N₂H₄* on Ru(0001) at an EtCp precoverage of 1.3 nm⁻², 1.59 nm² of surface per periodic cell by rev-vdW-DF2 -> nearest surface Ru distance from adsorbate N 2.19 Å, r(N–H) within the adsorbate 1.03 Å, nitrogen–nitrogen bond length in the adsorbate 1.48 Å